Simulation summary

Task: estimate the PBEsol result for NaRh2Si2 in I4/mmm.
Answer: minimum eigenvalue of the electron-phonon resistivity tensor ρ_e-ph at 300 K 14.59 uOhm cm, resistivity anisotropy ρ_max/ρ_min 1.45, ρ_ph(77 K) from Ziman's resistivity formula 2.53 uOhm cm, phonon-limited temperature coefficient of resistivity α (300 K) 0.39 % per K, electron mean free time in the Drude model at 300 K 14.1 fs and PBEsol plasma energy 4.33 eV

Task: estimate the PBEsol result for zirconium monogermanide in Cmcm.
Answer: minimum eigenvalue of the electron-phonon resistivity tensor ρ_e-ph at 300 K 18.68 uOhm cm, resistivity anisotropy ρ_max/ρ_min 1.15, ρ_ph(77 K) from Ziman's resistivity formula 2.78 uOhm cm, phonon-limited temperature coefficient of resistivity α (300 K) 0.37 % per K, electron mean free time in the Drude model at 300 K 21.6 fs and PBEsol plasma energy 3.34 eV

Task: estimate the PBEsol result for Y2CoRuGa in Imm2.
Answer: minimum eigenvalue of the electron-phonon resistivity tensor ρ_e-ph at 300 K 37.37 uOhm cm, resistivity anisotropy ρ_max/ρ_min 1.57, ρ_ph(77 K) from Ziman's resistivity formula 8.12 uOhm cm, phonon-limited temperature coefficient of resistivity α (300 K) 0.35 % per K, electron mean free time in the Drude model at 300 K 11.0 fs and PBEsol plasma energy 3.09 eV

Task: estimate the PBEsol result for LiLaBi2 in P4/nmm.
Answer: minimum eigenvalue of the electron-phonon resistivity tensor ρ_e-ph at 300 K 20.82 uOhm cm, resistivity anisotropy ρ_max/ρ_min 4.90, ρ_ph(77 K) from Ziman's resistivity formula 6.17 uOhm cm, phonon-limited temperature coefficient of resistivity α (300 K) 0.34 % per K, electron mean free time in the Drude model at 300 K 8.9 fs and PBEsol plasma energy 4.39 eV

Q: What does PBEsol give for ZrSnTe in P4/nmm?
A: The minimum eigenvalue of the electron-phonon resistivity tensor ρ_e-ph at 300 K is 21.24 uOhm cm, the resistivity anisotropy ρ_max/ρ_min is 7.55, the ρ_ph(77 K) from Ziman's resistivity formula is 4.84 uOhm cm, the phonon-limited temperature coefficient of resistivity α (300 K) is 0.358 % per K, the electron mean free time in the Drude model at 300 K is 29.0 fs and the PBEsol plasma energy is 2.38 eV.

Q: What does PBEsol give for ZrGaAl2 in I4/mmm?
A: The minimum eigenvalue of the electron-phonon resistivity tensor ρ_e-ph at 300 K is 8.55 uOhm cm, the resistivity anisotropy ρ_max/ρ_min is 2.58, the ρ_ph(77 K) from Ziman's resistivity formula is 1.21 uOhm cm, the phonon-limited temperature coefficient of resistivity α (300 K) is 0.387 % per K, the electron mean free time in the Drude model at 300 K is 23.3 fs and the PBEsol plasma energy is 4.42 eV.

Q: What does PBEsol give for Zr2Nb5Zn in P4/mmm?
A: The minimum eigenvalue of the electron-phonon resistivity tensor ρ_e-ph at 300 K is 29.04 uOhm cm, the resistivity anisotropy ρ_max/ρ_min is 5.25, the ρ_ph(77 K) from Ziman's resistivity formula is 6.78 uOhm cm, the phonon-limited temperature coefficient of resistivity α (300 K) is 0.356 % per K, the electron mean free time in the Drude model at 300 K is 4.6 fs and the PBEsol plasma energy is 5.18 eV.

Q: What does r2SCAN give for HfGeS in P4/nmm?
A: The minimum eigenvalue of the electron-phonon resistivity tensor ρ_e-ph at 300 K is 14.84 uOhm cm, the resistivity anisotropy ρ_max/ρ_min is 10.77, the electrical resistivity due to phonon scattering at 77 K, calculated with Ziman's formula and the r2SCAN functional is 2.83 uOhm cm, the r2SCAN relative temperature coefficient of the electron-phonon resistivity, d(ln ρ)/dT, at 300 K is 0.37 % per K, the Drude relaxation time at 300 K (r2SCAN) is 24.0 fs and the r2SCAN plasma frequency is 3.10 eV.

Q: What does PBEsol give for ZrBeB in P63/mmc?
A: The minimum eigenvalue of the electron-phonon resistivity tensor ρ_e-ph at 300 K is 13.89 uOhm cm, the resistivity anisotropy ρ_max/ρ_min is 1.12, the ρ_ph(77 K) from Ziman's resistivity formula is 1.04 uOhm cm, the phonon-limited temperature coefficient of resistivity α (300 K) is 0.463 % per K, the electron mean free time in the Drude model at 300 K is 11.7 fs and the PBEsol plasma energy is 5.39 eV.

Task: estimate the r2SCAN result for SrCuGe in P-6m2.
Answer: minimum eigenvalue of the electron-phonon resistivity tensor ρ_e-ph at 300 K 16.21 uOhm cm, resistivity anisotropy ρ_max/ρ_min 7.05, electrical resistivity due to phonon scattering at 77 K, calculated with Ziman's formula and the r2SCAN functional 4.11 uOhm cm, r2SCAN relative temperature coefficient of the electron-phonon resistivity, d(ln ρ)/dT, at 300 K 0.352 % per K, Drude relaxation time at 300 K (r2SCAN) 9.4 fs and r2SCAN plasma frequency 4.78 eV

Task: estimate the PBEsol result for B2 Mg0.5Hg0.5.
Answer: minimum eigenvalue of the electron-phonon resistivity tensor ρ_e-ph at 300 K 6.19 uOhm cm, resistivity anisotropy ρ_max/ρ_min 1.00, ρ_ph(77 K) from Ziman's resistivity formula 1.39 uOhm cm, phonon-limited temperature coefficient of resistivity α (300 K) 0.34 % per K, electron mean free time in the Drude model at 300 K 8.2 fs and PBEsol plasma energy 9.81 eV

Task: estimate the PBEsol result for Fe2Al in P-3m1.
Answer: minimum eigenvalue of the electron-phonon resistivity tensor ρ_e-ph at 300 K 7.26 uOhm cm, average transport spin polarization P (phonon scattering only) 66 %, abs(mean current spin polarization), e–ph scattering only 66 % and maximum spin polarization of the phonon-limited current over all directions 72 %